Simulation summary

* Tl4H4TeSe3 in P1: SevenNet-l3i5+D3(BJ) (machine-learned potential) (remark: doubtful) shear modulus (Hill average) 5.23 GPa, Young's modulus (Hill average) 14.43 GPa, highest zone-centre vibration of the computed cell 4060 cm⁻¹, energy of mixing from TlHSe and TlHTe in the P-1 structure 1.704 meV/atom, Poisson's ratio (Hill average) 0.380, longitudinal speed of sound in a polycrystal 2.074 km/s
* NiAuAgIn in I-4m2: MACE-MPA-0 (machine-learned potential) shear modulus (Hill average) 24.98 GPa, Young's modulus (Hill average) 69.49 GPa, elastic constant C11 121.6 GPa, elastic constant C12 94.22 GPa, elastic constant C13 98.89 GPa, elastic constant C33 129.9 GPa
* K2ZnGeCl6 in R3: PET-OMat-S (machine-learned potential) shear modulus (Hill average) 3.32 GPa, Young's modulus (Hill average) 8.74 GPa, elastic constant C11 16.24 GPa, elastic constant C12 7.90 GPa, elastic constant C13 5.57 GPa, elastic constant C33 7.75 GPa
* KTlH2Cl4 in I422: PET-MAD-S 1.6 (machine-learned potential) shear modulus (Hill average) 8.02 GPa, Young's modulus (Hill average) 20.94 GPa, elastic constant C11 31.64 GPa, elastic constant C12 16.52 GPa, elastic constant C13 12.33 GPa, elastic constant C33 21.19 GPa
* Sr2Se3 in I41md: SOGGA shear modulus (Hill average) 19.01 GPa, Young's modulus (Hill average) 49.28 GPa, elastic constant C11 77.95 GPa, elastic constant C12 6.26 GPa, elastic constant C13 29.50 GPa
* BaLaHf2O6 in P4/mmm: MACE-MPA-0 (machine-learned potential) shear modulus (Hill average) 75.65 GPa, Young's modulus (Hill average) 196.3 GPa, elastic constant C11 303.4 GPa, elastic constant C12 98.58 GPa, elastic constant C13 88.50 GPa, elastic constant C33 298.3 GPa
* SrCdAsI in R-3m: PET-OMat-S+D3(BJ) (machine-learned potential) shear modulus (Hill average) 13.51 GPa, Young's modulus (Hill average) 34.20 GPa, elastic constant C11 57.26 GPa, elastic constant C12 18.22 GPa, elastic constant C13 11.87 GPa, elastic constant C33 31.84 GPa
* ZnLi2SiS4 in Pmn21: PBEsol shear modulus (Hill average) 19.44 GPa, Young's modulus (Hill average) 51.32 GPa, Poisson's ratio (Hill average) 0.320, longitudinal speed of sound in a polycrystal 5.337 km/s, transverse speed of sound in a polycrystal 2.747 km/s